Formula, Case, Functional, Remark, Result
bare monoclinic HfO₂(1̄11) substrate, "ordered monolayer of the alcohol C10H5F17O (R-OH → RO* + H*, R = 1H,1H,2H,2H-perfluorodecyl, H* on a surface anion), surface density 2.29 molecules per nm², 1 in each cell", optB88-vdW on rev-vdW-DF2 geometries, not checked against measurements, grafting energy per molecule from the vapour onto the ungrafted surface (favourable when negative) -2.80 eV
bare Cu(111), "ordered monolayer of the carboxylic acid C12H22O2 (R-COOH → RCOO* + ½ H2, R = undec-10-enyl), 3.64 molecules per nm², 1 per cell", optB88-vdW on rev-vdW-DF2 geometries, not checked against measurements, grafting energy per molecule from the vapour onto the ungrafted surface (favourable when negative) -1.86 eV
bare Ru(0001), "ordered monolayer of the carboxylic acid C13H26O2 (R-COOH → RCOO* + ½ H2, R = dodecyl), 5.29 molecules per nm², 1 per cell", BEEF-vdW on rev-vdW-DF2 geometries, not checked against measurements, grafting energy per molecule from the vapour onto the ungrafted surface (favourable when negative) -1.86 eV; substrate work function before coating 5.23 eV
"hydroxylated α-Al2O3(0001), with 15.3 bridging OH per nm²", "ordered monolayer of the aminosilane C15H35NSi (O-H* + R-SiMe2(NMe2) → O-SiMe2R* + HNMe2, R = undecyl), 3.41 molecules per nm², 2 per cell", BEEF-vdW on rev-vdW-DF2 geometries, not checked against measurements, grafting energy per molecule from the vapour onto the ungrafted surface (favourable when negative) 0.52 eV
bare Mo(110) surface, "ordered monolayer of the sulfonic acid C18H38O3S (R-SO3H → RSO3* + ½ H2, R = octadecyl), surface density 4.09 molecules per nm², 2 in each cell", BEEF-vdW on rev-vdW-DF2 geometries, not checked against measurements, grafting energy per molecule from the vapour onto the ungrafted surface (favourable when negative) -3.20 eV; substrate work function before coating 4.80 eV
bare W(110) surface, "ordered monolayer of the carboxylic acid C12H24O2 (R-COOH → RCOO* + ½ H2, R = undecyl), surface density 4.72 molecules per nm², 1 in each cell", rev-vdW-DF2, not checked against measurements, grafting energy per molecule from the vapour onto the ungrafted surface (favourable when negative) -3.01 eV; reaction energy per unit area relative to the uncoated surface and gas-phase molecules (negative = favorable) -14.2 eV/nm²; substrate work function before coating 5.07 eV
adsorbate-free AlN(101̄0), "ordered monolayer of the thiol C8H18S (R-SH → RS* + H*, R = octyl, H* on a surface anion), surface density 4.32 molecules per nm², 2 in each cell", BEEF-vdW on rev-vdW-DF2 geometries, not checked against measurements, grafting energy per molecule from the vapour onto the ungrafted surface (favourable when negative) -3.27 eV
hydroxylated α-quartz SiO₂(0001) (9.7 geminal silanols/nm²), "ordered monolayer of the aminosilane C15H35NOSi (O-H* + R-SiMe2(NMe2) → O-SiMe2R* + HNMe2, R = 11-hydroxyundecyl), surface density 3.25 molecules per nm², 2 in each cell", BEEF-vdW on rev-vdW-DF2 geometries, not checked against measurements, grafting energy per molecule from the vapour onto the ungrafted surface (favourable when negative) -0.69 eV
(0001) face of beta-Si₃N₄ covered with 6.0 OH and 6.0 NH per nm², "ordered monolayer of the silanetriol C12H28O3Si (O-H* + R-Si(OH)3 → O-Si(OH)2R* + H2O, R = dodecyl), surface density 2 molecules per nm², 1 in each cell", optB88-vdW on rev-vdW-DF2 geometries, not checked against measurements; the silanes aren't cross-linked, grafting energy per molecule from the vapour onto the ungrafted surface (favourable when negative) -2.02 eV
adsorbate-free TiN(100), "ordered monolayer of the phosphonic acid C8H19O3P (R-PO(OH)2 → RPO3* + H2, R = octyl), surface density 4.48 molecules per nm², 2 in each cell", BEEF-vdW on rev-vdW-DF2 geometries, not checked against measurements, grafting energy per molecule from the vapour onto the ungrafted surface (favourable when negative) -2.66 eV; substrate work function before coating 3.14 eV
pristine (101) face of TiO₂ in the anatase structure, "ordered monolayer of the alcohol C8H18O (R-OH → RO* + H*, R = octyl, H* on a surface anion), surface density 5.17 molecules per nm², 2 in each cell", optB88-vdW on rev-vdW-DF2 geometries, "not checked against measurements; protons moved, so the layer isn't quite the equation's product", grafting energy per molecule from the vapour onto the ungrafted surface (favourable when negative) -1.91 eV
bare monoclinic WO₃(001) substrate, "ordered monolayer of the carboxylic acid C3H6O2 (R-COOH → RCOO* + H*, R = ethyl, H* on a surface anion), surface density 1.84 molecules per nm², 1 in each cell", optB88-vdW on rev-vdW-DF2 geometries, "not checked against measurements; protons moved, so the layer isn't quite the equation's product", grafting energy per molecule from the vapour onto the ungrafted surface (favourable when negative) -1.54 eV
bare monoclinic ZrO₂(1̄11) substrate, "ordered monolayer of the thiol C2H6S (R-SH → RS* + H*, R = ethyl, H* on a surface anion), surface density 4.51 molecules per nm², 2 in each cell", r²SCAN+rVV10 on rev-vdW-DF2 geometries, "not checked against measurements; protons moved, so the layer isn't quite the equation's product", grafting energy per molecule from the vapour onto the ungrafted surface (favourable when negative) -1.35 eV
bare Co(0001) surface, "ordered monolayer of the sulfonic acid C4H10O3S (R-SO3H → RSO3* + ½ H2, R = butyl), surface density 3.81 molecules per nm², 1 in each cell", BEEF-vdW on rev-vdW-DF2 geometries, not checked against measurements, grafting energy per molecule from the vapour onto the ungrafted surface (favourable when negative) -1.09 eV; substrate work function before coating 5.14 eV
H-passivated Si(111) surface with one H per top-layer Si, "ordered monolayer of the alkene C6H12 (Si-H* + R-CH=CH2 → Si-CH2CH2R*, R = butyl), surface density 3.91 molecules per nm², 2 in each cell", rev-vdW-DF2, not checked against measurements, grafting energy per molecule from the vapour onto the ungrafted surface (favourable when negative) -1.67 eV; reaction energy per unit area relative to the uncoated surface and gas-phase molecules (negative = favorable) -6.5 eV/nm²
bare Pt(111), "ordered monolayer of the thiol C11H24S (R-SH → RS* + ½ H2, R = undecyl), 5 molecules per nm², 1 per cell", rev-vdW-DF2, not checked against measurements, grafting energy per molecule from the vapour onto the ungrafted surface (favourable when negative) -2.26 eV; reaction energy per unit area relative to the uncoated surface and gas-phase molecules (negative = favorable) -11.3 eV/nm²; substrate work function before coating 5.98 eV